Calculated properties

[PET-MAD (a learned potential, unrelaxed)] sample 6 of the Si₀.₅Ge₀.₅/amorphous Ti₀.₅₀(Si,Ge)0.50 junction with Si replaced by B at site 3 of plane 2 (neighbour shell of 1 Ti, 2 Ge and 2 Si): segregation energy from the bulk = 0.0279 eV
[r²SCAN (our DFT code, unrelaxed)] selenium incorporated in the film on the silicon site surrounded by 2 titanium and 3 silicon atoms (site 3) in sample 18 of silicon contacted with amorphous Ti₀.₅₀Si₀.₅₀: segregation energy from the bulk = -1.60 eV, shift of the electron barrier = -0.468 eV
[r²SCAN (VASP, relaxed)] P substituting for Ge in an amorphous Ti₀.₃₃(Si,Ge)0.67 contact film on Si₀.₅Ge₀.₅ (sample 4, site 6, 6 Ti and 2 Si neighbors): segregation energy from the bulk = -1.40 eV, shift of the electron barrier = 0.00817 eV, volume added by the dopant = -1.53 Å³
[PET-MAD (a learned potential, unrelaxed)] sample 4 of the Si₀.₅Ge₀.₅/amorphous Ti₀.₃₃(Si,Ge)0.67 junction with Si replaced by Ga at site 2 of plane 1 (neighbour shell of 2 Ti, 2 Ge and 2 Si): segregation energy from the bulk = -0.106 eV
[HSE06 + SOC] B in a void of the film (site 2, with 1 Ti and 2 Si as neighbours) at a contact of amorphous Ti0.50Si0.50 on Si, sample 4: segregation energy from the bulk = -1.02 eV, shift of the electron barrier = 0.309 eV
[HSE06 + SOC] tin incorporated in the film on the silicon site surrounded by 1 titanium and 3 silicon atoms (site 1) in sample 10 of silicon contacted with amorphous Ti₀.₅₀Si₀.₅₀: segregation energy from the bulk = -0.184 eV, shift of the electron barrier = -0.0194 eV
[r²SCAN (VASP, relaxed)] Sn substituting for Ge in plane 5 (site 8, 1 Ge and 3 Si neighbors) at the a-Ti₀.₅₀(Si,Ge)0.50/Si₀.₅Ge₀.₅ interface, wide sample 2: segregation energy from the bulk = -0.052 eV, shift of the electron barrier = -0.00569 eV, volume added by the dopant = 6.20 Å³
[PET-MAD (a learned potential, unrelaxed)] substitutional S on Ge site 3 of plane 1, with 1 Ge and 3 Si nearest neighbors, in sample 15 of an amorphous Ti₀.₅₀(Si,Ge)0.50 contact to Si₀.₅Ge₀.₅: segregation energy from the bulk = -0.831 eV
[PET-MAD (a learned potential, unrelaxed)] a-Ti₀.₅₀Si₀.₅₀/Si (contact sample 14, dopant: Al_Si, plane 2, site 1, NN: 4 Si): segregation energy from the bulk = -0.263 eV
[r²SCAN (our DFT code, on VASP's structure)] Sb for Si in plane 1 (site 1, with 1 Ti, 2 Ge and 2 Si as neighbours) at a contact of amorphous Ti0.50(Si,Ge)0.50 on Si0.5Ge0.5, sample 9: segregation energy from the bulk = -0.354 eV, shift of the electron barrier = -0.0802 eV
[r²SCAN (VASP, relaxed, force limit: 0.01)] C-doped a-Ti₀.₅₀Si₀.₅₀/Si contact (wide-cell sample 5, dopant on Si site 1 in plane 4, with 4 Si neighbors): segregation energy from the bulk = -0.265 eV, shift of the electron barrier = 0.00207 eV, volume added by the dopant = -15.8 Å³
[PET-MAD (a learned potential, unrelaxed)] In for Si in plane 3 (site 1, with 4 Si as neighbours) at a contact of amorphous Ti0.33Si0.67 on Si, sample 1: segregation energy from the bulk = 0.0327 eV
[r²SCAN (VASP, relaxed)] P for Si in plane 5 (site 3, with 4 Si as neighbours) at a contact of amorphous Co0.50Si0.50 on Si, sample 2: segregation energy from the bulk = -0.484 eV, shift of the electron barrier = -1.13 eV, volume added by the dopant = -0.686 Å³
[r²SCAN (VASP, relaxed)] Si₀.₅Ge₀.₅ contacted by amorphous Ti₀.₅₀(Si,Ge)0.50 with selenium substituted for germanium at site 33 of the film (adjacent to 5 Ti, 2 Ge and 1 Si, wide sample 9): segregation energy from the bulk = -2.24 eV, shift of the electron barrier = 0.00889 eV, volume added by the dopant = 7.38 Å³
[r²SCAN (VASP, relaxed)] As substituting for Ge in an amorphous Ti₀.₆₂(Si,Ge)0.38 contact film on Si₀.₅Ge₀.₅ (sample 1, site 7, 8 Ti and 1 Si neighbors): segregation energy from the bulk = -1.37 eV, shift of the electron barrier = 0.0112 eV, volume added by the dopant = -0.729 Å³
[PET-MAD (a learned potential, unrelaxed)] Ga dopant occupying Si site 4 in plane 2 of an amorphous Ti₀.₅₀Si₀.₅₀ contact to Si (2 Ti and 3 Si nearest neighbors, sample 23): segregation energy from the bulk = -0.397 eV
[r²SCAN (VASP, relaxed, spin orbit: False)] Sb for Si in plane 2 (site 2, with 2 Ti and 3 Si as neighbours) at a contact of amorphous Ti0.50Si0.50 on Si, sample 14: segregation energy from the bulk = -0.643 eV, shift of the electron barrier = -0.0365 eV, volume added by the dopant = 20.9 Å³
[r²SCAN (our DFT code, unrelaxed)] a-Co₀.₅₀Si₀.₅₀/Si (contact sample 2, dopant: Ga_Si, plane 4, site 2, NN: 4 Si): segregation energy from the bulk = -0.172 eV, shift of the electron barrier = 0.447 eV
[r²SCAN (VASP, relaxed)] Al replacing Si in the amorphous Ti₀.₅₀(Si,Ge)0.50 contact film on Si₀.₅Ge₀.₅ (site 11, 7 Ti and 3 Si neighbors, wide sample 3): segregation energy from the bulk = -0.879 eV, shift of the electron barrier = 0.0234 eV, volume added by the dopant = 3.87 Å³
[r²SCAN (VASP, relaxed)] arsenic atom replacing silicon at film site 11, with 4 titanium and 3 silicon neighbours, in wide sample 5 of an amorphous Ti₀.₅₀Si₀.₅₀ contact to silicon: segregation energy from the bulk = -0.397 eV, shift of the electron barrier = 0.0107 eV, volume added by the dopant = 3.77 Å³
[PET-MAD (a learned potential, unrelaxed)] carbon incorporated in the film on the germanium site surrounded by 2 nickel and 3 germanium atoms (site 1) in sample 4 of germanium contacted with amorphous Ni₀.₅₀Ge₀.₅₀: segregation energy from the bulk = 0.225 eV
[PET-MAD (a learned potential, unrelaxed)] Sn for Si in plane 2 (site 3, with 2 Zr and 4 Si as neighbours) at a contact of amorphous Zr0.50Si0.50 on Si, sample 2: segregation energy from the bulk = 0.136 eV
[HSE06 + SOC] C for Ge in the film (site 1, with 3 Ge and 1 Si as neighbours) at a contact of amorphous Ti0.50(Si,Ge)0.50 on Si0.5Ge0.5, sample 17: segregation energy from the bulk = 0.277 eV, shift of the electron barrier = -0.136 eV